Computed values

[r2SCAN+rVV10] La in place of Hf paired with a vacancy of O at the 180° domain wall on (100) in polar orthorhombic (Pca21) Hf0.5Zr0.5O2, with the tetragonal pattern reversed and the polar layers in register, cations ordered in planes that alternate along c, charge +1, defect at (0, 0, 0) and (0.25, -0.25, 0.25) of the non-polar parent's cell, 3-fold O site, one defect per 51 Å² of wall (remark: not checked against measurements; the defect changes its form as the wall passes; a layer can be half reversed, so the wall's places are only nominal; the defect's form is only metastable; the wall slides freely from some places; uncorrected for its images' field, which can attract the wall): defect–domain-wall binding energy (positive = attractive) = 1.406 eV
[PBE0-D3(BJ)//ωB97X-D3(BJ)] vapor-phase elimination of atomic Cl from RuHCl to give RuH (remark: not checked against measurements; a ground state's spin is unsure): bond dissociation energy D_0 = 3.49 eV
[PBE0-D3(BJ)] gas-phase reaction SiCl3(OMe) → SiCl3 + OMe (remark: not checked against measurements): ΔH_diss(298 K) of the bond = 456.5 kJ mol⁻¹, ΔrS(298 K, 1 bar) = 169 J/(mol K)
[ωB97M-V//ωB97X-D3(BJ)] reaction Mo(PF₃)₃(g) → Mo(PF₃)₂(g) + PF₃(g) (remark: not checked against measurements; a ground state's spin is unsure): bond dissociation energy D_0 = 2.50 eV
[ωB97M-V//ωB97X-D3(BJ)] gas-phase DEA reaction AgCl(CO) + e⁻ → Ag(CO) + Cl⁻ (remark: not checked against measurements): thermochemical threshold at 0 K = 0.69 eV
[optB88-vdW//r2SCAN+rVV10] amorphous HfO₂ surface with an OH density of 6.7 nm⁻², reaction O-H* + HfCp(NMe2)3 → O-Hf(C5H5)(NMe2)2* + HNMe2 (HfCp(NMe2)3 = (cyclopentadienyl)tris(dimethylamido)hafnium) at a full inhibitor layer of trimethoxy(propyl)silane (bound by Si(nPr)(OMe)3 + H* → SiC5H13O2* + CH4O; 2.5 per nm²), 1.19 nm² cell (remark: not checked against measurements; from a constrained structure, not a true saddle; one patch of a glass that a learned potential made): apparent activation energy relative to the separated reactants = 3.26 eV, E_TS − E_IS, with the adsorbed state as initial state (IS) = 4.18 eV, increase in TS energy caused by the inhibitor, relative to the uninhibited surface, each at its best site = 4.99 eV
[DFT-r2SCAN] amorphous InGaZnO4 (cooled at 3 K/ps), Zn atom (neighbours O at 1.93, 1.99 and 2.00 Å; H at 1.66 Å; nearest metal Zn at 2.58 Å; 1.66 Å from the defect) at an O vacancy holding one H (charge -1; as H on metal; the missing O was bonded to 1 In, 1 Ga and 1 Zn; nearest metals In at 1.7 Å, Ga at 1.8 Å, Zn at 2.1 Å, Zn at 2.8 Å and Ga at 3.1 Å) (remark: such values missed their lab check; a learned potential made the glass; metals trap two of the electrons, and in HSE06 such forms are almost never as stable as charge +1): nuclear quadrupole coupling constant C_Q of ⁶⁷Zn = 14.7 MHz, η (EFG) = 0.48
[optB86b-vdW on r2SCAN geometries] NiSi (Pnma, No. 62), interstitial Ge diffusion, axes b < a < c (remark: not checked against measurements): energy barrier for migration parallel to [010] = 1.55 eV, migration barrier in all three dimensions = 1.79 eV, dissolution energy of Ge at the rate-limiting saddle point (reference: bulk germanium) = 4.85 eV, energy of the true interstitial relative to the lowest-energy configuration, in which it occupies a host site = 1.41 eV, E_m for the direct interstitial mechanism, solute never residing on a host site = 0.52 eV
[LC-ωPBE-D3(BJ)/SMD//B3LYP-D4] F⁻ attack on the germanium model cluster GeH₂(GeH₃)-GeH₃ with Ge–Ge bond rupture in aqueous solution, 3 further explicit waters, etchant at 1 mol/L, direct path with no adduct (remark: this method missed its lab check; ωB97M-V's barriers for Ge and SiGe are far above those from measured etch rates): ΔG‡ at 25 °C (maximum rise in G from the reactants or any prior minimum) = 171.6 kJ mol⁻¹, log10 of the Eyring rate constant per bond (s⁻¹) at 25 °C and 1 M etchant = -17.3
[harmonic transition-state theory on r2SCAN+rVV10//rev-vdW-DF2] breakdown of Al(CH₃)Cl₂ already adsorbed on copper (111) into AlCl₂* and CH₃* (remark: the same calculation in rev-vdW-DF2 missed its lab check on barriers): log10(k_f/s⁻¹) at 200 °C = 5.3, log10(k_f/s⁻¹) at 300 °C = 6.5, log10(k_f/s⁻¹) at 400 °C = 7.4, 300 °C reverse rate constant per site at unit coverages, log10(k/s⁻¹) = 10.3, log10 of the reactive sticking coefficient at 300 °C = 0.0
[LAK + Boltzmann transport with a constant mean free path] Ca₆Cu₂Sn₇ (C2/m, No. 12), r2SCAN structure, axes b < c < a (remark: the same calculation in r2SCAN missed its lab check; so anisotropic that a polycrystal's value can lie far from the mean): direction-averaged ordinary low-field Hall coefficient R_H at 295 K (negative for electrons) = 10.9 ×10⁻¹⁰ m³/C
[HSE06-D3//r2SCAN+rVV10] SiMe2(NMe2)2 adsorbed on bare rutile SnO2(110), coverage 0.78 per nm², reacted: split into SiC4H12N (on O) and C2H6N (on Sn), 1 Si-N bond opened (remark: not checked against measurements; depends on the slab's thickness; other products may be lower): adsorption energy of the reacted state relative to the gas-phase molecule (negative if exothermic) = -2.81 eV